Simulation summary

Within HSE06 on r²SCAN geometries, an O atom (bonded to 3 In and 1 Ga at 2.00 to 2.19 Å) in amorphous In-Ga oxide (In:Ga = 1:1) (defect-free, quenched sample 5) (remark: such values missed their lab check; a learned potential made the glass) is found to have an oxygen-17 quadrupolar coupling C_Q of 2.20 MHz.